Calculated properties

r2SCAN+D3(BJ) gives ordered BiSe1.75S0.25 (No. 8) (-2.4% uniaxial strain along [010], other dimensions held) an orientationally averaged effective hole mass (harmonic average) of 0.259 m₀, a strain energy of 3.886 meV atom⁻¹ and an applied uniaxial stress (σ > 0 for tension) of -1.867 GPa.
DFT-HSE06 gives La2OSeF2 (No. 166) (at 16 GPa) a calculated band gap of 4.08 eV.
DFT-PBEsol predicts that In2AuNi2Sn (No. 65) has a reflectance (589 nm) of 52.92 %, a n(589 nm) of 2.795, a 589 nm extinction coefficient of 3.057, a n(193 nm) of 1.051 and a 193 nm extinction coefficient of 2.013.
WC gives BaSr2ZnTe4 (P2/m) an electron effective mass m* of 0.09 m₀.
DFT (LDA) gives Te2Se (No. 186) (+1.5% uniaxial strain along [0001]) (remark: doubtful) an orientationally averaged effective hole mass (harmonic average) of 0.325 m₀.
rev-vdW-DF2 gives AgIrW2 (No. 25) (at 4 GPa) a DOS near EF (about ±0.2 eV) of 0.664 states/eV per atom and a Fermi velocity averaged over the Fermi surface of 3.967 10⁵ m/s.
DFT-HSE06 gives Ag2SiS3 (No. 14) (+3% uniaxial strain along [010], other dimensions held) a calculated direct band gap of 2.686 eV.
PET-MAD-S 1.6+D3(BJ) (machine-learned potential) gives Ag2Na2Rb2SbP (No. 6) a VRH shear modulus G of 9.65 GPa, a modulus of elasticity (Hill average) of 25.78 GPa, a Hill-averaged Poisson ratio of 0.336, a vL (polycrystal) of 2.999 km/s, a transverse wave speed cT in a polycrystalline solid of 1.492 km/s and a θD from elastic constants of 164.1 K.
DFT-PBEsol gives Ir4MnGd2As3 (No. 115) a VRH shear modulus G of 69.56 GPa, a modulus of elasticity (Hill average) of 184.8 GPa, a second-order elastic constant C11 of 267.7 GPa, a second-order elastic constant C12 of 126.7 GPa, a second-order elastic constant C13 of 139.1 GPa and a second-order elastic constant C33 of 265.8 GPa.
DFT-HSE06 gives tetragonal SnSrO3 (at 3 GPa) a volume change of -1.769 %.
MACE-MPA-0 (machine-learned potential) gives GaIn2P2As (No. 8) (remark: without LO-TO splitting) an ω_max(Γ) of 327 1/cm.
DFT-PBEsol gives CdNaAsO4 (No. 82) a θD from elastic constants of 251.3 K.
MACE-MPA-0 (machine-learned potential) predicts that NbAg3SeTe3 (No. 46) has an atomic volume of 33.1 Å^3/atom.
r2SCAN+rVV10 predicts that MoRe2Te6 (No. 12) (at 4 GPa) has a DOS near EF (about ±0.2 eV) of 0.482 states/eV per atom.
rVV10 predicts that C6H6FNO (No. 4) has an atomic volume of 10.2 Å^3/atom.
DFT-HSE06 gives Al2Pt4MnCr (No. 123) (remark: not the ground state) a formation enthalpy of -0.92 eV/atom.